DFT results

DFT (PBEsol) predicts that the (010) surface of IrGaAl4 (I41/amd) (6.3 Å film) has a surface energy of 1.45 J/m².

HISS predicts that the (110) surface plane of rubidium potassium phosphide (RbK2P) (Fm-3m) (16.8 Å thick layer) (remark: doubtful: it includes the strain energy of another functional's geometry) has a surface energy of 0.29 J/m².